Computed values

formula  symmetry  system  functional  remark  result
diamond cubic Si  Fd-3m  Be on Si's site, charge -1, spin 1/2, about C3v symmetry, nucleus: Si with 4 Si at 2.36 to 2.38 Å, 5.77 Å from the atom with the most spin, mean of 3 alike  DD-PBE0 on HSE06 geometries  probably depends on the cell's size  net spin within the atom's Voronoi cell 0.029 electrons
reaction 11 Al(CH3CH(CH2)CH3)3(g) + 2 Rh(C2H4)2Cp(g) → Rh2Al9(s) + 2 AlCp(g) + 33 CH3C(CH2)CH3(g) + 4 C2H4(g) + 33/2 H2(g)  -  -  ωB97M(2) with measured sublimation enthalpies and rev-vdW-DF2's formation energy of the solid  the same calculation in ωB97M-V missed its lab check  ΔH_rxn(298 K) 19.19 eV
polar orthorhombic (Pca21) HfO₂ with Si on 6.25% of the cation sites  -  (111) film at -2% biaxial strain, one quasi-random Hf30Si2O64 cell, single domain, axis 1 the long one and 3 along the polarization as counted from fluorite  r²SCAN  not checked against measurements  effective d33 of a film clamped by its substrate, along the film normal -11.09 pm/V
monoclinic HfO₂  -  oxygen-oxygen pair (Oᵢ–Oᵢ), charge -2, C1 symmetry  PBEsol at r2SCAN's lattice  -  O–O bond length at the defect 1.435 angstrom
gaseous Zr(O)H⁻  -  singlet, anion of: hydridooxozirconium  ωB97X-D3(BJ)  -  net Hirshfeld charge on the Zr atom -0.20 e; net Hirshfeld charge on the O atom -0.55 e; net Hirshfeld charge on the H atom -0.25 e
isolated Si⁰–Fe⁰ atom pair  -  lowest electronic state found, positive if the Fe end is positive  scalar-relativistic r2SCAN  -  electric dipole moment at an internuclear distance of 1.1 Å 2.56 D; electric dipole moment at an internuclear distance of 1.2 Å -0.87 D; electric dipole moment at an internuclear distance of 1.3 Å -0.32 D; electric dipole moment at an internuclear distance of 1.4 Å 0.28 D; electric dipole moment at an internuclear distance of 1.5 Å 0.81 D; electric dipole moment at an internuclear distance of 1.6 Å 1.20 D
In₂Ca₂SrGe  Cmcm  r2SCAN structure, axes a < b < c  LAK  -  ballistic-limit conductance per cross-sectional area, current crossing the (001) plane 0.108 ×10¹⁵ S/m²; ballistic-limit conductance per cross-sectional area, current crossing the (100) plane 0.380 ×10¹⁵ S/m²; ballistic-limit conductance per cross-sectional area, current crossing the (010) plane 0.0970 ×10¹⁵ S/m²; ballistic-limit conductance per cross-sectional area, current crossing the (110) plane 0.357 ×10¹⁵ S/m²; ballistic-limit conductance per cross-sectional area, current crossing the (101) plane 0.361 ×10¹⁵ S/m²; ballistic-limit conductance per cross-sectional area, current crossing the (011) plane 0.115 ×10¹⁵ S/m²
Ta₂C  P3̄m1  nickel-for-carbon substitution, rich limits set by the pure elements or spontaneous vacancies, ignoring other compounds  r²SCAN  not checked against measurements  solution energy of Ni under Ta-rich conditions, relative to bulk Ni 3.25 eV; solution energy of Ni under C-rich conditions, relative to bulk Ni 5.44 eV